Compound, Symmetry, Theory, Aggregate compressional wave velocity V_P [km/s], Polycrystalline shear wave velocity [km/s], Debye temperature Θ_D from the average sound velocity [K], lab value
hexagonal tungsten mononitride, No. 187, PBEsol, 6.272, 3.295, 508.2, -
Mg2Si, Fm-3m, LDA, 7.704, 4.817, 577.7, Debye temperature 398 K